DFT results

At the r2SCAN ΔSCF level, the Si<sub>B</sub>-V<sub>B</sub> associate in hexagonal BN (at the measured lattice, charge -2, atom: B with 4 N at 1.54 to 1.63 Å, 2.9 Å from the defect) (remark: such values missed their lab check, which had only other elements) shows a B 1s core-level binding energy shift from the defect-free crystal of -1.60 eV, an initial-state component of the boron 1s XPS chemical shift, referenced to the defect-free host of -1.55 eV and a final-state contribution to the B 1s core-level shift relative to the perfect crystal of -0.05 eV.
According to PBEsol ΔSCF on r2SCAN geometries, the B<sub>C</sub>-Mg<sub>Si</sub> associate in 4H-SiC (4H polytype, charge -1, on the C site with 4 Si at 1.89 Å and the Si site with 4 C at 1.89 to 1.90 Å, atom: B with 3 Si at 1.91 to 1.92 Å and 1 Mg at 2.31 Å, part of the defect) (remark: such values missed their lab check, which had only other elements; less sure, as charge may have moved towards the hole) has a B 1s core-level shift with respect to B_Si in the -1 charge state of -2.12 eV.